According to r²SCAN, beta-iron monoboride(211) surface has a specific surface energy of 2.4 J/m2.

At the r²SCAN level, Y3ZnIn2 (P-3m1, trigonal) shows a magnetization M of 0.0 Bohr magnetons per atom.

According to r²SCAN, NdP5 (P21/m, monoclinic) has a formation energy from the elements of -0.7 eV/atom.

At the r2SCAN+rVV10 level, Tl2MnSiTe4 (I-42m) shows a magnetization M of 0.0 Bohr magnetons per atom.